Calculations on the reaction O-H* + HfCl4 → O-HfCl3* + HCl at a full inhibitor layer of pivalic acid (bound by tBuCOOH + OH* → C5H9O2* + H2O; 3.3 per nm²) on amorphous HfO2 with 6.7 OH/nm² (1.19 nm² cell) with r2SCAN+rVV10 (remark: not checked against measurements; one patch of a glass that a learned potential made; the inhibitors move aside, over an unknown barrier) yield an energy change of reaction from isolated reactants to adsorbed products of -1.09 eV and an overall energy change of reaction from isolated reactants to isolated products of -0.28 eV.

With r2SCAN+rVV10, we obtain for the reaction Ru(tmm)(CO)3 → Ru(tmm)(CO)2* + CO* (Ru(tmm)(CO)3 = tricarbonyl(trimethylenemethane)ruthenium) at a full inhibitor layer of pentanenitrile (bound by BuCN → C5H8N* + ½ H2; 2.8 per nm²) on clean TiN(100) surface (1.78 nm² cell) (remark: not checked against measurements; from a constrained structure, not a true saddle) a ΔE_TS (vs. separated reactants) of 0.48 eV and an inhibitor-induced shift in transition-state energy (inhibited minus uninhibited surface, each at its best site) of 1.25 eV.